Simulation summary

orthorhombic barium uranate [Pbcm] by r2SCAN shifted to the HSE06 gap + spin-orbit coupling => direct optical absorption onset E_onset at 1 μm⁻¹ 3.79 eV, theoretical onset–gap separation (E_onset − E_gap) 0.25 eV, direct optical absorption onset E_onset at 10 μm⁻¹ 4.64 eV, absorption coefficient at 589 nm from direct transitions 0.00 per μm, ideal PCE at 0.5 μm absorber thickness (direct transitions only) 0.4 %
monoclinic CdB₂O₂(OH)₄ [C2/c] by r2SCAN shifted to the HSE06 gap => direct optical absorption onset E_onset at 1 μm⁻¹ 6.74 eV, theoretical onset–gap separation (E_onset − E_gap) 0.72 eV, direct optical absorption onset E_onset at 10 μm⁻¹ 7.14 eV, absorption coefficient at 589 nm from direct transitions 0.00 per μm, ideal PCE at 0.5 μm absorber thickness (direct transitions only) 0.0 %
tetragonal Li₂BaSnS₄ [I4̄2m] by r2SCAN shifted to the HSE06 gap => direct optical absorption onset E_onset at 1 μm⁻¹ 4.09 eV, theoretical onset–gap separation (E_onset − E_gap) 0.51 eV, direct optical absorption onset E_onset at 10 μm⁻¹ 4.27 eV, absorption coefficient at 589 nm from direct transitions 0.00 per μm, ideal PCE at 0.5 μm absorber thickness (direct transitions only) 0.0 %
BaVAs2O8 [P21/c] by r2SCAN+U shifted to the HSE06 gap => direct optical absorption onset E_onset at 1 μm⁻¹ 4.18 eV, theoretical onset–gap separation (E_onset − E_gap) 0.03 eV, direct optical absorption onset E_onset at 10 μm⁻¹ 6.21 eV, absorption coefficient at 589 nm from direct transitions 0.00 per μm, ideal PCE at 0.5 μm absorber thickness (direct transitions only) 0.0 %
Rb2Ag2HfSe4 [C222] by r2SCAN+rVV10 shifted to the HSE06 gap => direct optical absorption onset E_onset at 1 μm⁻¹ 3.04 eV, theoretical onset–gap separation (E_onset − E_gap) 0.48 eV, direct optical absorption onset E_onset at 10 μm⁻¹ 3.61 eV, absorption coefficient at 589 nm from direct transitions 0.00 per μm, ideal PCE at 0.5 μm absorber thickness (direct transitions only) 3.3 %
Ta2W2O11 [R-3m] by r2SCAN+rVV10 shifted to the HSE06 gap => direct optical absorption onset E_onset at 1 μm⁻¹ 4.47 eV, theoretical onset–gap separation (E_onset − E_gap) 0.13 eV, direct optical absorption onset E_onset at 10 μm⁻¹ 4.95 eV, absorption coefficient at 589 nm from direct transitions 0.00 per μm, ideal PCE at 0.5 μm absorber thickness (direct transitions only) 0.0 %
K2Zn2TeO6 [C2/m] by r2SCAN shifted to the HSE06 gap => direct optical absorption onset E_onset at 1 μm⁻¹ 5.02 eV, theoretical onset–gap separation (E_onset − E_gap) 0.99 eV, direct optical absorption onset E_onset at 10 μm⁻¹ 5.59 eV, absorption coefficient at 589 nm from direct transitions 0.00 per μm, ideal PCE at 0.5 μm absorber thickness (direct transitions only) 0.0 %
tetragonal Sr₄CuZnW₂O₁₂ [P4/m] by r2SCAN shifted to the HSE06 gap => direct optical absorption onset E_onset at 1 μm⁻¹ 3.23 eV, theoretical onset–gap separation (E_onset − E_gap) 0.26 eV, direct optical absorption onset E_onset at 10 μm⁻¹ 3.44 eV, absorption coefficient at 589 nm from direct transitions 0.00 per μm, ideal PCE at 0.5 μm absorber thickness (direct transitions only) 2.4 %
Rb2Pb(SeO3)2 [R-3m] by r2SCAN shifted to the HSE06 gap => direct optical absorption onset E_onset at 1 μm⁻¹ 4.85 eV, theoretical onset–gap separation (E_onset − E_gap) 0.52 eV, direct optical absorption onset E_onset at 10 μm⁻¹ 5.08 eV, absorption coefficient at 589 nm from direct transitions 0.00 per μm, ideal PCE at 0.5 μm absorber thickness (direct transitions only) 0.0 %
orthorhombic TbSeI [Pmmn] by r2SCAN+rVV10 shifted to the HSE06 gap (remark: 4f levels left out) => direct optical absorption onset E_onset at 1 μm⁻¹ 3.47 eV, theoretical onset–gap separation (E_onset − E_gap) 0.46 eV, direct optical absorption onset E_onset at 10 μm⁻¹ 3.62 eV, absorption coefficient at 589 nm from direct transitions 0.00 per μm, ideal PCE at 0.5 μm absorber thickness (direct transitions only) 1.5 %
monoclinic TaVO₄ [C2/m] by r2SCAN+U shifted to the HSE06 gap => direct optical absorption onset E_onset at 1 μm⁻¹ 3.17 eV, theoretical onset–gap separation (E_onset − E_gap) 0.04 eV, direct optical absorption onset E_onset at 10 μm⁻¹ 4.80 eV, absorption coefficient at 589 nm from direct transitions 0.00 per μm, ideal PCE at 0.5 μm absorber thickness (direct transitions only) 2.4 %
Li2PbNpCl8 [P-1] by r2SCAN+rVV10 shifted to the HSE06 gap => direct optical absorption onset E_onset at 1 μm⁻¹ 3.56 eV, theoretical onset–gap separation (E_onset − E_gap) 0.62 eV, direct optical absorption onset E_onset at 10 μm⁻¹ 5.20 eV, absorption coefficient at 589 nm from direct transitions 0.00 per μm, ideal PCE at 0.5 μm absorber thickness (direct transitions only) 2.1 %
orthorhombic cadmium pyroniobate [Ima2] by r2SCAN shifted to the HSE06 gap => direct optical absorption onset E_onset at 1 μm⁻¹ 4.21 eV, theoretical onset–gap separation (E_onset − E_gap) 0.66 eV, direct optical absorption onset E_onset at 10 μm⁻¹ 4.59 eV, absorption coefficient at 589 nm from direct transitions 0.00 per μm, ideal PCE at 0.5 μm absorber thickness (direct transitions only) 0.0 %
trigonal LaHfSbO₆ [P312] by r2SCAN shifted to the HSE06 gap => direct optical absorption onset E_onset at 1 μm⁻¹ 5.56 eV, theoretical onset–gap separation (E_onset − E_gap) 0.36 eV, direct optical absorption onset E_onset at 10 μm⁻¹ 6.09 eV, absorption coefficient at 589 nm from direct transitions 0.00 per μm, ideal PCE at 0.5 μm absorber thickness (direct transitions only) 0.0 %
monoclinic CeAc₂NiO₆ [C2/m] by r2SCAN+U shifted to the HSE06 gap => direct optical absorption onset E_onset at 1 μm⁻¹ 4.06 eV, theoretical onset–gap separation (E_onset − E_gap) 0.57 eV, direct optical absorption onset E_onset at 10 μm⁻¹ 4.47 eV, absorption coefficient at 589 nm from direct transitions 0.00 per μm, ideal PCE at 0.5 μm absorber thickness (direct transitions only) 0.1 %
alpha-ZnP2O6 [C2/c] by r2SCAN shifted to the HSE06 gap => direct optical absorption onset E_onset at 1 μm⁻¹ 7.41 eV, theoretical onset–gap separation (E_onset − E_gap) 0.32 eV, direct optical absorption onset E_onset at 10 μm⁻¹ 8.71 eV, absorption coefficient at 589 nm from direct transitions 0.00 per μm, ideal PCE at 0.5 μm absorber thickness (direct transitions only) 0.0 %
tetragonal Li₂TcF₆ [P4₂/mnm] by r2SCAN shifted to the HSE06 gap => direct optical absorption onset E_onset at 1 μm⁻¹ 4.57 eV, theoretical onset–gap separation (E_onset − E_gap) 0.20 eV, direct optical absorption onset E_onset at 10 μm⁻¹ 7.32 eV, absorption coefficient at 589 nm from direct transitions 0.00 per μm, ideal PCE at 0.5 μm absorber thickness (direct transitions only) 0.0 %
monoclinic CaAtCl [C2/m] by r2SCAN shifted to the HSE06 gap + spin-orbit coupling => direct optical absorption onset E_onset at 1 μm⁻¹ 3.99 eV, theoretical onset–gap separation (E_onset − E_gap) 0.23 eV, direct optical absorption onset E_onset at 10 μm⁻¹ 4.40 eV, absorption coefficient at 589 nm from direct transitions 0.00 per μm, ideal PCE at 0.5 μm absorber thickness (direct transitions only) 0.0 %
monoclinic NH₄NaNi₃(P₂O₇)₂·2H₂O [C2/c] by r2SCAN+U shifted to the HSE06 gap => direct optical absorption onset E_onset at 1 μm⁻¹ 5.99 eV, theoretical onset–gap separation (E_onset − E_gap) 0.19 eV, direct optical absorption onset E_onset at 10 μm⁻¹ 7.36 eV, absorption coefficient at 589 nm from direct transitions 0.00 per μm, ideal PCE at 0.5 μm absorber thickness (direct transitions only) 0.0 %
triclinic Sc₁₁Nb₃O₂₄ [P1] by r2SCAN shifted to the HSE06 gap => direct optical absorption onset E_onset at 1 μm⁻¹ 4.78 eV, theoretical onset–gap separation (E_onset − E_gap) 0.26 eV, direct optical absorption onset E_onset at 10 μm⁻¹ 5.09 eV, absorption coefficient at 589 nm from direct transitions 0.00 per μm, ideal PCE at 0.5 μm absorber thickness (direct transitions only) 0.0 %
triclinic C₂₀H₂₀Cu₅N₆O₁₄ [P1̄] by r2SCAN+rVV10 shifted to the HSE06 gap => direct optical absorption onset E_onset at 1 μm⁻¹ 3.92 eV, theoretical onset–gap separation (E_onset − E_gap) 0.08 eV, direct optical absorption onset E_onset at 10 μm⁻¹ 3.97 eV, absorption coefficient at 589 nm from direct transitions 0.00 per μm, ideal PCE at 0.5 μm absorber thickness (direct transitions only) 0.1 %
rhombohedral Cs₂CaP₂O₆ [R3̄m] by r2SCAN shifted to the HSE06 gap => direct optical absorption onset E_onset at 1 μm⁻¹ 7.31 eV, theoretical onset–gap separation (E_onset − E_gap) 0.71 eV, direct optical absorption onset E_onset at 10 μm⁻¹ 7.55 eV, absorption coefficient at 589 nm from direct transitions 0.00 per μm, ideal PCE at 0.5 μm absorber thickness (direct transitions only) 0.0 %
β-nickel(II) hydroxide by r2SCAN+U+rVV10 shifted to the HSE06 gap => direct optical absorption onset E_onset at 1 μm⁻¹ 5.41 eV, theoretical onset–gap separation (E_onset − E_gap) 0.54 eV, direct optical absorption onset E_onset at 10 μm⁻¹ 6.26 eV, absorption coefficient at 589 nm from direct transitions 0.00 per μm, ideal PCE at 0.5 μm absorber thickness (direct transitions only) 0.0 %
C14H14BrNO5 [P21] by r2SCAN+rVV10 shifted to the HSE06 gap => direct optical absorption onset E_onset at 1 μm⁻¹ 4.24 eV, theoretical onset–gap separation (E_onset − E_gap) 1.32 eV, direct optical absorption onset E_onset at 10 μm⁻¹ 4.44 eV, absorption coefficient at 589 nm from direct transitions 0.00 per μm, ideal PCE at 0.5 μm absorber thickness (direct transitions only) 0.5 %